Calculated properties

Crystal  Symmetry  Case  Method  Electronic density of states near the Fermi level (within about 0.2 eV) [states/eV per atom]
MgZr2N3  Pnma  (001) surface, 4.8 Å film  HSEsol  0.244